Simulation summary

Q: What does r²SCAN give for Hf diffusion along the Σ5 (210)[001] symmetric tilt grain boundary in fcc Cu (remark: this method missed its lab check)?
A: The migration energy of the substitutional hafnium–copper vacancy complex along [001] is 1.67 eV, the migration energy of the substitutional hafnium–copper vacancy complex along [1-20] is 2.04 eV, the diffusion barrier of the Hf interstitial or interstitialcy along [001] is 1.61 eV and the diffusion barrier of the Hf interstitial or interstitialcy along [1-20] is 1.61 eV.

Q: What does r2SCAN+rVV10 give for an antiparallel bilayer of Bi2Te3 with its upper layer shifted 5/12 of the cell's long diagonal from AbCaB BaCbA stacking (sites lettered from the bottom, anions in capitals, AbCaB CbAcB is at 1/3) (remark: not checked against measurements)?
A: The energy relative to AbCaB CbAcB stacking is 17.02 meV per unit cell, the interlayer spacing d (between the facing atomic planes) is 3.184 angstrom and the potential step (top vacuum minus bottom vacuum) is 29.3 mV.